CaCl$_{6}$InNp (space group P$\bar{3}$1c); r²SCAN+U; magnitude of m$_{s}$(Np) with SOC: 3.57 Bohr magnetons; total spin moment (SOC included): 3.88 μB per formula unit
AgSnTi (space group P6$_{3}$/mmc); DFT-r2SCAN; magnitude of m$_{s}$(Ti) with SOC: 0.95 Bohr magnetons
BiGd$_{3}$O$_{3}$ (space group C2/m); DFT-r2SCAN; magnitude of m$_{s}$(Gd) with SOC: 6.81 Bohr magnetons
K$_{2}$Li$_{2}$Se$_{4}$U (space group C2/m); r²SCAN+rVV10; magnitude of m$_{s}$(U) with SOC: 1.85 Bohr magnetons; total spin moment (SOC included): 1.88 μB per formula unit
CrSeTe (space group P3m1); r²SCAN+rVV10; magnitude of m$_{s}$(Cr) with SOC: 2.75 Bohr magnetons; magnitude of m$_{s}$(Te) with SOC: 0.20 Bohr magnetons; magnitude of m$_{s}$(Se) with SOC: 0.19 Bohr magnetons; total spin moment (SOC included): 2.48 μB per formula unit
Li2PuI6 (space group P-31m); r²SCAN+rVV10; magnitude of m$_{s}$(Pu) with SOC: 4.12 Bohr magnetons
O$_{12}$Pu$_{6}$U (space group R$\bar{3}$); DFT-r2SCAN; magnitude of m$_{s}$(U) with SOC: 0.98 Bohr magnetons; magnitude of m$_{s}$(Pu) with SOC: 4.03 Bohr magnetons; total spin moment (SOC included): 29.04 μB per formula unit
Ba$_{2}$CoO$_{6}$Ta (space group I4/mmm); r²SCAN+U; magnitude of m$_{s}$(Co) with SOC: 2.98 Bohr magnetons
P$_{8}$VW$_{3}$ (space group Cm); DFT-r2SCAN; magnitude of m$_{s}$(V) with SOC: 0.43 Bohr magnetons; total spin moment (SOC included): 0.58 μB per formula unit
INaNi$_{2}$O$_{6}$ (space group R3); r²SCAN+U; magnitude of m$_{s}$(Ni) with SOC: 1.68 Bohr magnetons
I$_{4}$PuRb (space group C2/m); r²SCAN+rVV10; magnitude of m$_{s}$(Pu) with SOC: 4.75 Bohr magnetons; total spin moment (SOC included): 4.86 μB per formula unit
LiNpRh$_{2}$ (space group P4/mmm); DFT-r2SCAN; magnitude of m$_{s}$(Np) with SOC: 2.64 Bohr magnetons
AuCrTi$_{2}$ (space group P4/mmm); DFT-r2SCAN; magnitude of m$_{s}$(Ti) with SOC: 0.44 Bohr magnetons; magnitude of m$_{s}$(Cr) with SOC: 1.20 Bohr magnetons; total spin moment (SOC included): 0.10 μB per formula unit
monoclinic O$_{2}$Re (space group P2$_{1}$/c); DFT-r2SCAN; magnitude of m$_{s}$(Re) with SOC: 0.65 Bohr magnetons
Ni$_{8}$Pt$_{2}$Ru (space group P$\bar{1}$); DFT-r2SCAN; magnitude of m$_{s}$(Ni) with SOC: 0.86 Bohr magnetons; magnitude of m$_{s}$(Ru) with SOC: 1.41 Bohr magnetons; magnitude of m$_{s}$(Pt) with SOC: 0.39 Bohr magnetons; total spin moment (SOC included): 8.53 μB per formula unit
CuLi$_{2}$O$_{8}$W$_{2}$ (space group P$\bar{1}$); DFT-r2SCAN; magnitude of m$_{s}$(Cu) with SOC: 0.69 Bohr magnetons
GdO$_{6}$OsSr$_{2}$ (space group P2$_{1}$/c); DFT-r2SCAN; magnitude of m$_{s}$(Gd) with SOC: 6.79 Bohr magnetons; magnitude of m$_{s}$(Os) with SOC: 1.33 Bohr magnetons
Bi$_{2}$CoGaO$_{6}$ (space group Cm); r²SCAN+U; magnitude of m$_{s}$(Co) with SOC: 2.76 Bohr magnetons
BiCrF$_{5}$ (space group C2/c); r²SCAN+U; magnitude of m$_{s}$(Cr) with SOC: 3.08 Bohr magnetons
NiRh2Pt6 (space group C2/m); DFT-r2SCAN; magnitude of m$_{s}$(Ni) with SOC: 1.21 Bohr magnetons; magnitude of m$_{s}$(Rh) with SOC: 0.90 Bohr magnetons; magnitude of m$_{s}$(Pt) with SOC: 0.21 Bohr magnetons
Co$_{4}$Ga$_{3}$Hf (space group P4/mmm); DFT-r2SCAN; magnitude of m$_{s}$(Co) with SOC: 1.00 Bohr magnetons
K2ScPuO6 (space group Fm-3m); DFT-r2SCAN; magnitude of m$_{s}$(Pu) with SOC: 1.07 Bohr magnetons
IrLi$_{3}$Mg$_{2}$O$_{6}$ (space group C2/m); DFT-r2SCAN; magnitude of m$_{s}$(Ir) with SOC: 0.75 Bohr magnetons; magnitude of m$_{s}$(O) with SOC: 0.10 Bohr magnetons
Mn$_{4}$Pd$_{5}$Pt (space group C2/m); DFT-r2SCAN; magnitude of m$_{s}$(Mn) with SOC: 4.12 Bohr magnetons
Br$_{2}$Cu$_{4}$O$_{12}$PbSe$_{4}$ (space group C2/c); DFT-r2SCAN; magnitude of m$_{s}$(Cu) with SOC: 0.65 Bohr magnetons
K$_{3}$LiO$_{9}$Os$_{2}$ (space group P6$_{3}$/mmc); DFT-r2SCAN; magnitude of m$_{s}$(Os) with SOC: 0.36 Bohr magnetons; total spin moment (SOC included): 1.89 μB per formula unit
Cr$_{2}$Te$_{3}$ (space group R$\bar{3}$); r²SCAN+rVV10; magnitude of m$_{s}$(Te) with SOC: 0.19 Bohr magnetons; total spin moment (SOC included): 6.12 μB per formula unit
CoPd$_{2}$Te$_{4}$ (space group C2/m); DFT-r2SCAN; magnitude of m$_{s}$(Co) with SOC: 1.57 Bohr magnetons
Ag$_{2}$Cl$_{6}$MnTl (space group P1); r²SCAN+U+rVV10; magnitude of m$_{s}$(Ag) with SOC: 0.21 Bohr magnetons; magnitude of m$_{s}$(Mn) with SOC: 4.46 Bohr magnetons; total spin moment (SOC included): 4.01 μB per formula unit
Ac$_{2}$CrFeO$_{6}$ (space group P4/mmm); r²SCAN+U; magnitude of m$_{s}$(Fe) with SOC: 3.92 Bohr magnetons; magnitude of m$_{s}$(Cr) with SOC: 2.36 Bohr magnetons
CoO$_{6}$WZn$_{2}$ (space group R3); r²SCAN+U; magnitude of m$_{s}$(Co) with SOC: 2.60 Bohr magnetons
Ba$_{4}$CeO$_{12}$Pu$_{3}$ (space group Im$\bar{3}$m); DFT-r2SCAN; magnitude of m$_{s}$(Pu) with SOC: 3.39 Bohr magnetons